Calculated properties

formula	symmetry	case	method	remark	result	experiment
hafnium titanium oxide (HfTiO4)	C2/m, No. 12	-	MACE-MPA-0+D3(BJ) (machine-learned potential)	-	average volume per atom 12.9 Å^3/atom	-
CuPt-ordered In2SbAs(11-20) surface	-	6.8 Å thick layer	RPBE	-	CBM depth below vacuum 4.09 eV	-
gamma-TiCu(101) surface	-	13.8 Å thick layer	r²SCAN	-	electronic density of states near the Fermi level (within about 0.2 eV) 0.711 states/eV per atom	-
tetragonal CrB	-	-	r²SCAN	-	enthalpy of formation -0.40 eV/atom	CrB (orthorhombic, Cmcm): formation enthalpy -78.9 kJ/mol (298 K)
tantalum oxide (Ta2O5)	Cmmm, No. 65	substitutional F impurity at the O site (site 2 of 3), x_F = 20%	GGA-PBEsol	doubtful: the moment doesn't fit the electron count, so bands are partly filled on this k-mesh	total spin magnetic moment of the cell 0.872 μ_B; largest atomic spin magnetic moment 0.492 μ_B	-
niobium oxide (Nb2O5)	Pbam, No. 55	substitutional N impurity at the O site (site 3 of 3), on 1 of 20 sublattice sites	GGA-PBEsol	-	length of lattice vector a 5.796 Å; b-axis lattice constant 12.19 Å; c-axis lattice parameter 3.605 Å; average bond length at the dopant site (2 nearest neighbors) 1.955 Å; relative change in volume per atom 5.758 %	-
Ge1 S1 Se1	P3m1, No. 156	sheet, 1 layer thick	HSE	doubtful	ionisation energy 6.08 eV	-
TiSiC2	P63mc	(11-20) surface, 8.1 Å film	GGA-PBE	-	computed energy band gap 0.62 eV	-
indium gallium nitride (InGa2N3)	R3, No. 146	substitutional O impurity at the N site (site 3 of 4), x_O = 8.33%	GGA-PBE	-	length of lattice vector a 5.823 Å; c-axis lattice parameter 16.37 Å; average bond length at the dopant site (4 nearest neighbors) 2.155 Å; relative change in volume per atom 1.612 %	-
NiCu2	Immm	(010) surface, 9.0 Å film	GGA-PBE	doubtful	electronic density of states near the Fermi level (within about 0.2 eV) 0.784 states/eV per atom	-
C15 LaRu2	Fd-3m	-	LDA	-	length of lattice vector a 7.549 Å	a = 7.702 Å (cubic Laves phase, MgCu2 type)
α-TiCl3	R-3	sheet, 2 layers	r²SCAN	-	computed energy band gap 0.56 eV	-
As1 Bi1 Se2 Te1	R3m, No. 160	-	PBE+D3(BJ)	-	direction-averaged hole mass m_h (harmonic mean) 0.162 m₀	-
palladium platinum telluride (PdPtTe2)	R3m, No. 160	(11-20) facet, 4.0 Å thick layer	PW91	-	CBM depth below vacuum 4.99 eV	-
Ti3NbN4	P4/mmm	-	MACE-MPA-0 (machine-learned potential)	-	Voigt–Reuss–Hill shear modulus 142.4 GPa; polycrystalline Young's modulus (Hill) 361.8 GPa; C11 447.4 GPa; C12 240.7 GPa; C13 108.7 GPa; C33 553.8 GPa	-
indium gallium nitride (InGa5N6)	P3m1, No. 156	substitutional C impurity at the N site (site 1 of 6), on 1 of 18 sublattice sites	GGA-PBE	-	length of lattice vector a 3.275 Å; c-axis lattice parameter 16.15 Å; average bond length at the dopant site (4 nearest neighbors) 1.986 Å; relative change in volume per atom 0.525 %	-
cadmium tin telluride (CdSn2Te3)	P-3m1, No. 164	-	GGA-PBE	-	average volume per atom 31.5 Å^3/atom	-
cadmium tin arsenide (CdSnAs2)	R-3m, No. 166	(11-20) facet, 6.0 Å thick layer	optB88-vdW	-	specific surface energy 0.66 J m⁻²	-
palladium sulfide (Pd4S)	P-421c, No. 114	(100) facet, 5.1 Å thick layer	GGA-PBEsol	-	specific surface energy 1.23 J m⁻²	-
indium gallium aluminum phosphide (InGa2Al2P5)	Pm, No. 6	-	TPSS	doubtful: it includes the strain energy of another functional's geometry	ΔH_mix relative to Ga3Al2P5 (Cm) and In3Al2P5 (Cm) 7.975 meV per atom	-
W2MoSi6	C222	(001) surface, 19.9 Å film	WC	doubtful: it includes the strain energy of another functional's geometry	specific surface energy 2.17 J m⁻²	-
In2 Se1 Te1	R3m, No. 160	sheet, thickness of 2 layers	MACE-MPA-0+D3(BJ) (machine-learned potential)	-	cleavage energy 0.31 J m⁻²	-
Ba2ZrNbO6	P4/mmm	neutral Nb interstitial, 30-atom cell	GGA-PBEsol	-	largest displacement magnitude among host-lattice atoms 0.491 Å	-
zirconium tantalum carbide (ZrTaC2)	R-3m, No. 166	(11-20) facet, 4.8 Å thick layer	GGA-PBEsol	-	specific surface energy 3.70 J m⁻²	-